Calculated properties

Cs2Au3 (Immm) by r²SCAN+rVV10 → ΔH_f -0.3 eV/atom
hexagonal Mg2HfB6 (P6/mmm, No. 191) by r2SCAN → ΔH_f -0.5 eV/atom
monoclinic Be5Al6O14 (P21, No. 4) by r2SCAN → ΔH_f -3.1 eV/atom
trigonal Ge2Sb2Te5 by r²SCAN+D4 → ΔH_f -0.1 eV/atom [experiment: formation enthalpy -96.16 kJ/mol (layered tetradymite-like, 298 K, silver-saturated, extrapolated from 455-505 K, EMF of galvanic cells)]
orthorhombic NdHf3S6 (Cmcm, No. 63) by r²SCAN+rVV10 → ΔH_f -1.9 eV/atom
Pr2O2Se (P-3m1) by r²SCAN+rVV10 → ΔH_f -3.3 eV/atom
trigonal SbF2 (P-3, No. 147) by vdW-DF-cx → ΔH_f -1.8 eV/atom
GeSi2O6 (C2/c) by r2SCAN → ΔH_f -2.6 eV/atom
orthorhombic In7As3Te6 (F222, No. 22) by HSE06 → ΔH_f -0.4 eV/atom
monoclinic CsInP (C2/m, No. 12) by r2SCAN → ΔH_f -0.5 eV/atom
Ti10GeSi5 (I422) by r2SCAN → ΔH_f -0.8 eV/atom
cubic TaFeRuIn (F-43m, No. 216), nonmagnetic calculation by r²SCAN+rVV10 → ΔH_f -0.1 eV/atom